We ran HSE06 on Ga replacing Si (Ga(Si)) in zinc-blende GeSi (ordered model, charge -1) and found that its onsite force constant Φii of the gallium atom along any direction is 11.0 eV/Å². We ran HSE06 on Ga replacing C (Ga(C)) in 3C-silicon carbide (F-43m) (charge +2, 3 unpaired electrons) (remark: its small supercell probably lowers the symmetry; from a small supercell, whose images affect the defect strongly) and found that its on-site force constant of Ga along the softest direction is 15.6 eV/Å², its middle eigenvalue of the on-site force-constant matrix of Ga is 15.6 eV/Å² and its on-site spring constant k_max of gallium in the direction of greatest stiffness is 15.7 eV/Å². We ran GGA-PBEsol on Ga replacing B (Ga(B)) in boron nitride (BN) (F-43m) (neutral) and found that its onsite force constant Φii of the gallium atom along any direction is 36.9 eV/Å². When Ga replacing In (Ga(In)) in zinc-blende indium arsenide (neutral) is calculated with HSE06, the onsite force constant Φii of the gallium atom along any direction is 7.9 eV/Å². We ran GGA-PBEsol on Ga on In's site in bixbyite In2O3 (Ia-3) (S6-symmetric In site, neutral) and found that its on-site force constant of Ga along the softest direction is 8.5 eV/Å², its middle eigenvalue of the on-site force-constant matrix of Ga is 12.8 eV/Å² and its on-site spring constant k_max of gallium in the direction of greatest stiffness is 12.8 eV/Å². When zinc-blende gallium antimonide is calculated with r²SCAN, the onsite force constant Φii of the gallium atom along any direction is 7.9 eV/Å². When Ga at a substitutional site (Ga(C)) in diamond (carbon) (charge -1) is calculated with GGA-PBEsol, the onsite force constant Φii of the gallium atom along any direction is 43.6 eV/Å². We ran HSE06 on zinc-blende gallium phosphide and found that its onsite force constant Φii of the gallium atom along any direction is 11.3 eV/Å².